O vacancy with 2 added H atoms near the amorphous HfO2/amorphous InGaZnO4 interface (in the amorphous InGaZnO4, 2.0 Å away from interface 2) was studied in HSE06 hybrid DFT (remark: one site in one model; the passivant doesn't stay bonded at the defect; this method missed its lab check), where its isotropic In-115 hyperfine coupling of the atom with the most spin (charge state +3) equals 6132.2 MHz.
C on O's site with added H near the interface of amorphous Al2O3 on amorphous InGaZnO4 (3.5 Å into the amorphous InGaZnO4 from interface 2) was studied in HSE06 hybrid DFT (remark: one site in one model; this method missed its lab check), where its isotropic In-115 hyperfine coupling of the atom with the most spin (charge state +4) equals 3100.6 MHz.
a P vacancy near the HfO2/In-terminated InP(001) interface (4.9 Å into the InP from interface 2, the lower cation-terminated (001) face of InP against HfO2, at a site bonded to 4 In) was studied in HSE06 hybrid DFT (remark: one site in one model; this method missed its lab check), where its isotropic In-115 hyperfine coupling of the atom with the most spin (charge state -2) equals 3568.0 MHz.